Q: What does r2SCAN give for Ba₂ScTaO₆ [Fm3̄m] (on the lattice of Ba2FeTaO6)?
A: The ⟨dNN⟩ is 2.167 Å and the average distance from the Sc site to its 6 nearest neighbors is 2.080 Å.